Task: estimate the MACE-MPA-0 (machine-learned potential) result for LiFe2ZnAs2 (P4mm, tetragonal) (+1% uniaxial strain along [001]).
Answer: minimum optical phonon frequency ω_min at the Γ point (imaginary modes negative) 100.0 cm^-1

Task: estimate the GGA-PBE result for Cs2RbInF6 (Fm-3m, cubic).
Answer: minimum optical phonon frequency ω_min at the Γ point (imaginary modes negative) -55.22 cm^-1

Task: estimate the rigid-ion Morse (force field) result for TiSiO4 (Pmn21).
Answer: minimum optical phonon frequency ω_min at the Γ point (imaginary modes negative) -33.92 cm^-1

Task: estimate the SevenNet-0+D3(BJ) (machine-learned potential) result for Zn2NCl (P3m1, trigonal) (+3% biaxial strain in the (0001) plane, other dimensions held).
Answer: minimum optical phonon frequency ω_min at the Γ point (imaginary modes negative) 62.45 cm^-1

Q: What does GGA-PBEsol give for SnS (tin(II) sulfide) (Pnma, orthorhombic)?
A: The minimum optical phonon frequency ω_min at the Γ point (imaginary modes negative) is 39.11 cm^-1.

Q: What does r²SCAN give for a 2D slab of ordered W0.5Mo0.5S2 (+4% biaxial strain in its plane)?
A: The minimum optical phonon frequency ω_min at the Γ point (imaginary modes negative) is 135.4 cm^-1.

Task: estimate the MACE-MPA-0 (machine-learned potential) result for GeS (R3m) (-3% biaxial strain in the (0001) plane) (remark: doubtful: it relaxed to a cell whose proportions differ from the given one's by over 8%).
Answer: minimum optical phonon frequency ω_min at the Γ point (imaginary modes negative) 165.5 cm^-1

Q: What does DFT-LDA give for ZnSiN2 (R3m) (+2.4% biaxial strain in the (0001) plane, other dimensions held)?
A: The minimum optical phonon frequency ω_min at the Γ point (imaginary modes negative) is 168.7 cm^-1.